Crystal, Method, one-dimensional rms displacement of La atoms at 298 K [Å], one-dimensional rms displacement of W atoms at 298 K [Å], one-dimensional rms displacement of O atoms at 298 K [Å]
low-temperature La₂WO₆, r2SCAN, 0.086, 0.066, 0.097